DFT results

Q: What does transition-state theory on r2SCAN+rVV10 (no better than guessing on published processes) give for the initial uptake of RuO4 after the inhibitor pivalic acid (100 Pa; a layer with a one-molecule gap in each cell wherever it stays) on TiN(100) (bare) vs. a-Si3N4 (NH2: 4.3 nm⁻², NH: 4.3 nm⁻²) (precursor at 10 Pa) (remark: this method missed its lab check on sticking probabilities; first steps on ideal surfaces, not a film's selectivity; one patch of a glass that a learned potential made; the slab has a lower form; this approach missed its lab check on selectivity; uptake on Si3N4 is rough; uptake on TiN(100) is rough)?
A: The log10 of the uptake rate on TiN(100) over that on Si3N4 (150 °C) is 9.9, the log10 of the uptake rate on TiN(100) over that on Si3N4 (250 °C) is 8.7 and the log10 of the uptake rate on TiN(100) over that on Si3N4 (350 °C) is 7.9.